Simulation summary

Q: What does r2SCAN+rVV10 give for H interstitial within a freestanding 2H-WS2 monolayer (remark: the same atoms are lower as another defect; not checked against measurements)?
A: The E_f(q = 0), H2 gas reference is 1.95 eV.

Q: What does HSE06 give for substitutional defect (CO)_Te in an unsupported 2H-MoTe2 monolayer (remark: a lower bound, as the guest's own compounds aren't counted; not checked against measurements)?
A: The neutral formation energy, Mo-rich, with C from graphite and O from O2 gas is 0.08 eV and the neutral formation energy, Te-rich, with C from graphite and O from O2 gas is 0.58 eV.

Task: estimate the rev-vdW-DF2 result for interstitial Se inside the layer in free-standing monolayer WSe2 (2H) under 2% biaxial compression (remark: the same atoms are lower as another defect; not checked against measurements).
Answer: neutral defect formation energy relative to bulk Se 6.90 eV, E_form of the neutral defect, W-rich 7.62 eV and E_form of the neutral defect, Se-rich 6.90 eV

Task: estimate the r2SCAN+rVV10 result for C on S's site beside C on S's site in the same plane in free-standing monolayer 2H-MoS2 (remark: not checked against measurements).
Answer: formation energy when neutral (from graphite and α-S) 7.72 eV

Q: What does rev-vdW-DF2 give for the Mn_Mo-V_Se defect pair in a free-standing 2H-MoSe2 monolayer (remark: its spin or shape changed in this method; not checked against measurements)?
A: The formation energy when neutral (from α-Mn, bcc Mo and solid Se) is 3.51 eV.